Calculated properties

Within PET-OMAD-S (machine-learned potential), defect chalcopyrite zinc aluminum selenide is found to have an E_f of -0.79 eV/atom.